r2SCAN gives an In atom (neighbours O at 2.03, 2.10, 2.15, 2.40 and 2.53 Å; H at 1.92 Å; nearest metal Zn at 3.00 Å; 1.92 Å from the defect) at interstitial H (charge -1; as H on metal; nearest metals In at 1.9 Å, In at 2.0 Å, Zn at 3.3 Å, Zn at 3.3 Å and Ga at 3.3 Å) in am-InGaZnO4 (remark: not checked against measurements; a learned potential made the glass; usually not the lowest form at this charge; without the cell's charged background, about 0.2 eV higher per unit of positive charge; with the core hole its sign may differ) an initial-state chemical shift of the In 1s binding energy from its mean in the defect-free film of -0.14 eV and an initial-state contribution to the In 1s binding energy shift, referenced to the same atom with no defect present of -0.13 eV.